Simulation summary

formula, method, remark, result
hexagonal Ta4AlC3 (0001)/orthorhombic LaYO3 (001) interface, r²SCAN+rVV10 with HSE06 band edges, this method failed a lab check: a barrier's change between two metals on one substrate, electron barrier height 2.15 eV; hole barrier height 4.21 eV
tetragonal AgAlS2 (101)/half-Heusler TaRuSb (110) heterojunction, r²SCAN+rVV10 with HSE06 band edges, -, valence band step from the substrate to the film -1.62 eV; conduction band step from the substrate to the film 0.33 eV